[rev-vdW-DF2] reaction Al(dmap)I* → AlI* + dmap* on Al-terminated θ-CuAl2(001), dmap: 1-dimethylamino-2-propoxide (remark: DFT didn't follow the whole path): Al-O distance in the transition state (breaking bond) = 2.64 Å, magnitude of the transition state's imaginary frequency (rigid slab) = 139 cm-1, net Bader charge on the adsorbate in the transition state = -1.07 e, zero-point correction to the forward barrier = -0.04 eV
[rev-vdW-DF2] CH3CH(CH3)O group transfer from adsorbed Al(CH3CH(CH3)O)I2 to the Al-terminated Al3Ti(110) surface leaving adsorbed AlI2: Al-O distance in the transition state (breaking bond) = 2.65 Å, magnitude of the transition state's imaginary frequency (rigid slab) = 200 cm-1, net Bader charge on the adsorbate in the transition state = -1.53 e, zero-point correction to the forward barrier = -0.03 eV